Calculated properties

Formula & Space group & Method & Enthalpy of formation [eV per atom] & expt. \\
\hline
VNiB₂ & Pnma, no. 62 & r²SCAN & -0.5 & - \\
TlMn₃AlO₈ & R3m, no. 160 & r2SCAN+rVV10 & -2.1 & - \\
Pd₂ThO₆ & P-31m, no. 162 & r2SCAN+rVV10 & -1.7 & - \\
Li₃Cr₂O₅ & P-1, no. 2 & r2SCAN+U & -2.3 & - \\
Y₃Mn₅Fe & Imma, no. 74 & r²SCAN & 0.0 & - \\
CrO2 & R-3m & r2SCAN+U & -1.8 & CrO2 (P42/mnm): formation enthalpy -139.2 kcal/mol, or -2.012 eV/atom (298 K) \\
Cr₂IrB₂ & Pnnm, no. 58 & r²SCAN & -0.4 & - \\
Cs2YGaBr6 & Fm-3m & r2SCAN+rVV10 & -1.8 & - \\
Ba₂Cd(CN)₆ & P-3m1, no. 164 & r²SCAN & -0.1 & - \\
Ni₂ZrSi & P6₃/mmc, no. 194 & r2SCAN+rVV10 & -0.8 & - \\
KAlS2 & I-42d & r2SCANh & -1.5 & - \\
NaLa(CO₃)₂ & Pmc2₁, no. 26 & PBE & -2.1 & - \\
MgSiO₂(OH)₂ & P2₁/c, no. 14 & HSE06+D3 & -2.2 & - \\
B₇C₂N₇ & R3m, no. 160 & r²SCAN & -1.1 & - \\
Cu2SeS3 & R-3 & PBE & -0.1 & - \\
BiNiF₆ & R-3, no. 148 & r2SCAN+U & -2.2 & - \\
ZnFe₂TcO₆ & R32, no. 155 & r²SCAN & -1.6 & - \\
LiGaSi2O6 & C2/c & PBE & -2.5 & - \\
Rb₂AgPdI₆ & P2₁/c, no. 14 & r2SCAN+rVV10 & -0.8 & - \\
AuIn₂AsTe₂ & C222, no. 21 & r2SCAN+rVV10 & -0.3 & - \\
(SF2)(SOF2) & P1 & r2SCAN+D4 & -1.4 & - \\
CsPbPS₄ & Pnma, no. 62 & PBEsol & -0.7 & - \\
Na₂MgHg₃Tl₃ & P6₃/mcm, no. 193 & r²SCAN & -0.1 & - \\
BaPd₂Ge₂ & I4/mmm, no. 139 & r²SCAN & -0.7 & - \\